First-principles data

Calculations on the neutral O vacancy in monoclinic FNbO2 (Cc, no. 9) (O-rich limit) with r2SCAN meta-GGA yield a ΔEf of 4.4 eV.
Calculations on hexagonal GeN2Y3 (P63/mmc, no. 194) with r2SCAN meta-GGA yield a formation enthalpy of -1.5 eV/atom.
Calculations on tetragonal MnO6Sn2 (P42/mnm, no. 136) with r2SCAN meta-GGA yield an elongation of the Wulff shape of 1.37, a Wulff shape flatness of 1, an area fraction of the dominant facet family in the Wulff shape of 43 %, a Wulff-averaged surface energy of 1.41 J/m2, a formation energy at a particle size of 5 nm of -1.744 eV/atom and a sphericity Ψ of the equilibrium particle shape of 0.91.
Calculations on a (001)-oriented tetragonal BiOSc2 surface (P4/nmm, no. 129) with r²SCAN+rVV10 yield a surface energy γ of 0.7 J/m2.
Calculations on trigonal As3Ge2Sn (P-3m1, no. 164) with r²SCAN+rVV10 yield a bulk modulus of 83 GPa.
Calculations on cubic Rh2YZr (Fm-3m, no. 225) with r2SCAN meta-GGA yield a magnetic moment per atom of 0.0 μB/atom.
Calculations on tetragonal BiTeTi3 (P4/nmm, no. 129) with r2SCAN meta-GGA yield a largest local moment of 1.33 Bohr magnetons, a Js of 0.04 T, a magnitude of the spin polarisation P at the Fermi energy of 8 % and an E(lowest non-FM order) − E(FM) of -61 meV per magnetic atom.
With DD-RSH-CAM with spin-orbit coupling, we obtain for monoclinic BaBi2O4 (C2/m, no. 12) a calculated VBM–CBM gap of 4.4 eV.
With r²SCAN+rVV10, we obtain for triclinic Al8In3MoSb12 (P1, no. 1) (remark: the magnetic order is undecided) a largest local moment of 2.11 Bohr magnetons, a Js of 0.05 T and an E(lowest non-FM order) − E(FM) of -1 meV per magnetic atom.
With r2SCAN meta-GGA, we obtain for orthorhombic Cu2Ga2HfZr (Pmc21, no. 26) a bulk modulus of 137 GPa.
Calculations on Ag2CdSiTeSe3 (Cm) with HSE06 hybrid DFT yield a calculated minimum direct band gap of 1.26 eV.
Calculations on monoclinic O2PbSr (P21/m, no. 11) (temperature: 300, mass of: Pb, mass: 87.6) with Boltzmann equation in the hybrid HSE06+D3, with Pb's mass set to 87.6 yield a κC/(κP + κC) at T = 300 K (phonon BTE, HSE06, mass substitution on one element) of 3.64 %, a 4ph share of the total scattering rate of heat-carrying phonons at 300 K (HSE06 phonon BTE, mass substitution on one element) of 5.0 %, a 50% heat accumulation mean free path Λ50 at 300 K from the Boltzmann transport equation (HSE06, mass substitution on one element) of 25.5 nm, a lattice thermal conductivity along the a axis at 300 K from the Boltzmann transport equation using HSE06, with the mass of one element altered of 5.25 W/mK, a lattice thermal conductivity along the b axis at 300 K from the Boltzmann transport equation in HSE06 with the atomic mass of one element changed of 8.71 W/mK and a lattice thermal conductivity along the c axis at 300 K (BTE, HSE06) with the atomic mass of one element altered of 1.92 W/mK.
With DFT (PBEsol), we obtain for antimony dissolved at low concentration in cubic C4HfZr3 (Pm-3m, no. 221) a solution energy of Sb of 4.14 eV, a Sb dissolution enthalpy under solute-saturated conditions of 4.52 eV and a change in supercell volume due to one Sb atom of 21.4 Å3.
With r2SCAN meta-GGA, we obtain for tetragonal Pt8Tc (I4/mmm, no. 139) an elongation of the Wulff shape of 1.09, a Wulff shape flatness of 1, an area fraction of the dominant facet family in the Wulff shape of 49.8 %, a Wulff-averaged surface energy of 1.87 J/m2, a formation energy at a particle size of 5 nm of 0.150 eV/atom and a sphericity Ψ of the equilibrium particle shape of 0.94.
With r2SCAN meta-GGA, we obtain for kesterite Cu2S4SiZn (I-4, no. 82) a modulus of rigidity (G) of 39 GPa and a Young's modulus of 101 GPa.
Calculations on monoclinic Pd5Pt5V2 (C2/m, no. 12) with r²SCAN+rVV10 yield a ρ_calc of 15.30 g/cm3, an E_compound − E_competing phases of 1 meV atom⁻¹, an energy of cohesion of 5.56 eV/atom and a N(EF) of 0.97 per eV per atom.
With r²SCAN, averaged at 300 K, over all directions, we obtain for orthorhombic Ga2InN3 (Cmc21, no. 36) a mean hole effective mass mh* of 1.52 m₀.
Calculations on a (31-1)-oriented monoclinic Ba2LaO6Ru surface (C2/m, no. 12) with r2SCAN meta-GGA yield a surface energy γ of 1.0 J/m2.
Calculations on EuLu2O4 (Pnma) with r²SCAN (on a learned potential's structures, which DFT didn't relax again where its forces were small, with any size correction from that potential's own relaxations) yield a copper interstitial migration energy along the most favorable pathway of 0.488 eV.
With r2SCAN meta-GGA, we obtain for hexagonal Hf2NTi (P63/mmc, no. 194) a magnetic moment per atom of 0.0 μB/atom.
With r2SCAN meta-GGA, we obtain for orthorhombic Bi6Ca4O13 (Amm2, no. 38) a modulus of rigidity (G) of 29 GPa and a Young's modulus of 76 GPa.
With r2SCAN meta-GGA, we obtain for Ba4MnRe2O12 (R-3m) a bulk modulus of 105 GPa.
Calculations on the (021) surface of La2Al4O9 (Pbam) with r2SCAN meta-GGA yield a surface energy γ of 1.2 J/m2.
With r2SCAN meta-GGA, we obtain for NiPdGe2 (P21/m) a bulk modulus of 144 GPa.